At the r²SCAN+rVV10 level, the (116) ThRu2Ge2 surface (I4/mmm, #139) shows a work function of 4.02 eV. According to r2SCAN meta-GGA, the (102) Zr2Zn surface (I4/mmm, #139) has a work function of 3.74 eV. At the r2SCAN meta-GGA level, the (211) BaNbS3 surface (Pm-3m, #221) shows a work function of 4.60 eV. According to r²SCAN+rVV10, the (110) Ni3CuBe2 surface (P4/mmm, #123) (spin-restricted) has a work function of 5.01 eV.